DFT results

ordered GaAs0.8Sb0.2 in Imm2, orthorhombic, (010) plane strained biaxially by +1.5% by GFN1-xTB (tight binding) → strain-induced change in total energy 3.739 meV atom⁻¹, average in-plane normal stress (+ tensile, − compressive) 1.569 GPa
LaLuO3 in P63/mmc, hexagonal by DFT (PBE) → hole effective mass (harmonic mean over directions) 2.600 m₀, G_VRH 59.17 GPa, Young's modulus (Voigt–Reuss–Hill average) 154.2 GPa, elastic stiffness coefficient c11 215.3 GPa, elastic stiffness coefficient c12 110.1 GPa